First-principles data

the aqueous cleavage of the Si-O bond of Si(OH)2-O in the ring Si(OH)2O(SiH2O)4 (a cluster model of SiO2) by H3PO4, 3 further explicit waters, etchant at 1 mol/L, associative path by ωB97M-V/SMD//B3LYP-D4 (remark: this method missed its lab check) -> electronic energy change from the isolated reactants to the product complex -52.8 kJ/mol
Ge–Ge bond scission by H2F3⁻ in water for the germanium model cluster Ge(GeH3)(OH)2–GeH3, 3 further explicit waters, etchant at 1 mol/L, associative path by ωB97M-V/SMD//B3LYP-D4 (remark: this method missed its lab check) -> electronic energy change from the isolated reactants to the product complex -63.7 kJ/mol
aqueous-phase scission of the silicon–germanium bond in Si(GeH3)(OH)2-GeH3 (a molecular model for SiGe) by the HF2⁻ ion, no further explicit waters, etchant at 1 mol/L, associative path by ωB97M-V/SMD//B3LYP-D4 (remark: this method missed its lab check; with so few waters the separated reactants lie too high, so the etchant seems too reactive) -> electronic energy change from the isolated reactants to the product complex -122.1 kJ/mol
aqueous-phase scission of the silicon–oxygen bond in Si(OSiH3)2F-OSiH3 (a molecular model for SiO2) by the HF2⁻ ion, 3 further explicit waters, etchant at 1 mol/L, associative path by ωB97M-V/SMD//B3LYP-D4 (remark: this method missed its lab check) -> electronic energy change from the isolated reactants to the product complex -79.1 kJ/mol
cleavage of the Si–O bond by H3PO4 in water for the Si(OSiH3)3-OH cluster model of SiO2, 3 further explicit waters, etchant at 1 mol/L, associative path by ωB97M-V/SMD//B3LYP-D4 (remark: this method missed its lab check) -> electronic energy change from the isolated reactants to the product complex -51.7 kJ/mol
cleavage of the Ge–O bond by HF in water for the Ge(OGeH3)(OH)2-OGeH3 cluster model of GeO2, 3 further explicit waters, etchant at 1 mol/L, associative path by ωB97M-V/SMD//B3LYP-D4 (remark: this method missed its lab check) -> electronic energy change from the isolated reactants to the product complex -46.3 kJ/mol
breaking of the Si-O bond of Si(OH)3-OH with HF as the aqueous etchant, 3 further explicit waters, etchant at 1 mol/L, associative path by ωB97M-V/SMD//B3LYP-D4 (remark: this method missed its lab check) -> electronic energy change from the isolated reactants to the product complex -61.6 kJ/mol
Si–N bond cleavage in the silicon nitride cluster model Si(NH2)3-NHSiH3 by two HF molecules in aqueous solution, 3 further explicit waters, etchant at 1 mol/L, its parts already together, associative path by ωB97M-V/SMD//B3LYP-D4 (remark: this method missed its lab check) -> electronic energy change from the isolated reactants to the product complex -186.3 kJ/mol
the aqueous cleavage of the Si-O bond of Si(OSiH3)2(OH)-OSiH3 (a cluster model of SiO2) by HF2⁻, 3 further explicit waters, etchant at 1 mol/L, associative path by ωB97M-V/SMD//B3LYP-D4 (remark: this method missed its lab check) -> electronic energy change from the isolated reactants to the product complex -49.6 kJ/mol
Si–N bond cleavage in Si(CH3)(OH)2-NHSiH3 (a cluster model of SiCN) by HF together with H3O⁺ in aqueous solution, 3 further explicit waters, etchant at 1 mol/L, its parts already together, associative path by ωB97M-V/SMD//B3LYP-D4 (remark: this method missed its lab check) -> electronic energy change from the isolated reactants to the product complex -144.7 kJ/mol
aqueous cleavage of the In-O bond of In(OH)2(H2O)-OSn(OH)3 (a cluster model of an oxide of In, Ga, Zn or Sn, such as IGZO or ITO) by H2O2 (keeping its O-O bond), 3 further explicit waters, etchant at 1 mol/L, a path on which the metal first binds the new group by ωB97M-V/SMD//B3LYP-D4 (remark: this method missed its lab check; includes the metal's uptake of water; the metal may hold too few waters; forms with a further bridge, which can be much lower, were left out) -> electronic energy change from the isolated reactants to the product complex -128.4 kJ/mol
aqueous cleavage of the Si-O bond of Si(OH)3-OCH3 (a cluster model of deposited SiO2) by HF, 3 further explicit waters, etchant at 1 mol/L, associative path by ωB97M-V/SMD//B3LYP-D4 (remark: this method missed its lab check) -> electronic energy change from the isolated reactants to the product complex -65.8 kJ/mol
Si–O bond-breaking reaction in the etching of SiGe oxide by aqueous HF with H3O⁺, modeled by the Si(OH)3-OGe(OH)3 cluster, 3 further explicit waters, etchant at 1 mol/L, its parts already together, associative path by ωB97M-V/SMD//B3LYP-D4 (remark: this method missed its lab check) -> electronic energy change from the isolated reactants to the product complex -77.4 kJ/mol
Si(NH2)3-NHSi(NH2)3 + H3PO4 reaction in water (Si–N bond breaking, silicon nitride cluster model), 3 further explicit waters, etchant at 1 mol/L, associative path by ωB97M-V/SMD//B3LYP-D4 (remark: this method missed its lab check) -> electronic energy change from the isolated reactants to the product complex -203.8 kJ/mol
aqueous cleavage of the Si-Si bond of SiF-Si at a corner of a ten-atom cage cut from silicon and capped with H, as on a (111) face (a cluster model of silicon) by F⁻, 3 further explicit waters, etchant at 1 mol/L, associative path by ωB97M-V/SMD//B3LYP-D4 (remark: this method missed its lab check) -> electronic energy change from the isolated reactants to the product complex -140.1 kJ/mol
F⁻-induced scission of the Hf–O bond of Hf(OH)3-OSi(OH)3 (a model cluster for Hf silicate) in water, 3 further explicit waters, etchant at 1 mol/L, a path on which the metal first binds the new group by ωB97M-V/SMD//B3LYP-D4 (remark: this method missed its lab check; includes the metal's uptake of water; the metal may hold too few waters; forms with a further bridge, which can be much lower, were left out) -> electronic energy change from the isolated reactants to the product complex -142.1 kJ/mol
reaction in which OH⁻, accompanied by N(CH3)4⁺, splits the Si–N bond of the silicon nitride model fragment Si(NH2)2(OH)-NHSiH3 in an aqueous medium, 3 further explicit waters, etchant at 1 mol/L, its parts already together, associative path by ωB97M-V/SMD//B3LYP-D4 (remark: this method missed its lab check) -> electronic energy change from the isolated reactants to the product complex -93.1 kJ/mol
reaction of the SiO2 model cluster Si(OSiH3)3-OH with HF2⁻ and NH4⁺ in water that breaks the Si–O bond, 3 further explicit waters, etchant at 1 mol/L, its parts already together, associative path by ωB97M-V/SMD//B3LYP-D4 (remark: this method missed its lab check) -> electronic energy change from the isolated reactants to the product complex -77.4 kJ/mol
reaction Si(OH)3-OTi(OH)3 + HF (aqueous Si–O cleavage, Ti silicate cluster model), 3 further explicit waters, etchant at 1 mol/L, associative path by ωB97M-V/SMD//B3LYP-D4 (remark: this method missed its lab check; includes the metal's uptake of water; the metal may hold too few waters; forms with a further bridge, which can be much lower, were left out) -> electronic energy change from the isolated reactants to the product complex -55.4 kJ/mol
aqueous-phase Al–O bond scission by HF2⁻ in the aluminum silicate model cluster [Al(OH)3-OSi(OH)3]⁻, 3 further explicit waters, etchant at 1 mol/L, a path on which the metal first binds the new group by ωB97M-V/SMD//B3LYP-D4 (remark: this method missed its lab check; continuum solvation is poor at so high a charge; includes the metal's uptake of water; the metal may hold too few waters; forms with a further bridge, which can be much lower, were left out) -> electronic energy change from the isolated reactants to the product complex -86.4 kJ/mol
HF/H3PO4-induced Si–O scission in Si(OH)3-OSi(OH)3 (a cluster mimicking SiO2) in aqueous medium, 3 further explicit waters, etchant at 1 mol/L, its parts already together, associative path by ωB97M-V/SMD//B3LYP-D4 (remark: this method missed its lab check) -> electronic energy change from the isolated reactants to the product complex -71.0 kJ/mol
cleavage of the Si–O bond by H2SO4 in water for the Si(OH)F2-OSiH3 cluster model of SiO2, 3 further explicit waters, etchant at 1 mol/L, its parts already together, associative path by ωB97M-V/SMD//B3LYP-D4 (remark: this method missed its lab check) -> electronic energy change from the isolated reactants to the product complex -16.4 kJ/mol
Si–N bond cleavage in Si(NH2)3-NHSi(CH3)3 (a cluster model of SiCN) by HF together with H3O⁺ in aqueous solution, 3 further explicit waters, etchant at 1 mol/L, its parts already together, associative path by ωB97M-V/SMD//B3LYP-D4 (remark: this method missed its lab check) -> electronic energy change from the isolated reactants to the product complex -286.6 kJ/mol
cleavage of the Si–Ge bond by HF in water for the SiH(OH)2-GeH3 cluster model of SiGe, 3 further explicit waters, etchant at 1 mol/L, associative path by ωB97M-V/SMD//B3LYP-D4 (remark: this method missed its lab check) -> electronic energy change from the isolated reactants to the product complex -150.2 kJ/mol